DFT results

| compound | system | method | remark | energy of mixing from SnGeSe4 and SnGeS4 as such sheets [meV/atom] |
|---|---|---|---|---|
| Sn₂Ge₂SeS₇ | atomically thin sheet | PBE+D3+SOC | doubtful: it includes the strain energy of another functional's geometry | 0.560 |
| Sn₂Ge₂Se₅S₃ | atomically thin sheet | PET-OMat-S (machine-learned potential) | - | 0.789 |